Computed values

* α-cristobalite SiO2(101) surface with 4.9 single silanol groups per nm², Si atom (in C4H11NSi; bonded to H and N, and to O of the surface) of the adsorbed product of the step O-SiH2(NEt2)* + H → O-SiH(NEt2)* + H2 (earlier: SiH2(NEt2)2 binds at O-H and loses NEt2 as HNEt2), adsorbed at a surface density of 0.61 × 10¹⁴ per cm²: r²SCAN on r²SCAN+rVV10 geometries (remark: the product may have lower forms) Bader charge of Si (ground state) 2.18 e, Bader charge of Si (with the core hole, counting its charge) 2.00 e, local spin moment of Si (ground state) 0.26 μB, local spin moment of Si (with the core hole) 0.22 μB, adsorbate's gain of Bader electrons with the core hole (which overstates the charge transfer) 0.27
* dimerized Si(100) (2×1) with a monolayer of Cl, one on each dimer atom, surface Si atom (bonded to Cl and 2 Si, and to S of the adsorbate; 1.9 Å below the adsorbate-free surface's top heavy atom; one of 2 alike) beside adsorbed atomic S, adsorbed at a surface density of 0.85 × 10¹⁴ per cm²: r²SCAN on r²SCAN+rVV10 geometries (remark: a bond of the surface opens) Bader charge of Si (ground state) 1.36 e, Bader charge of Si (with the core hole, counting its charge) 0.12 e